Calculated properties

Crystal	System	Theory	Remark	d_min(C–Sc), adsorbate C to surface Sc [Å]	r_max(Sc–C), adsorbate-internal bonds [Å]	Longest C-C bond length in the adsorbate [Å]
Sc(MeCp)3 adsorbed on Al/Sc-terminated Al3Sc(111) precovered with 3.4 C2H5 per nm²	in-plane cell area 2.03 nm²	rev-vdW-DF2	the surface itself rearranges; the layer rearranges into a higher form than its reference, and a lower one may exist	2.52	2.55	1.50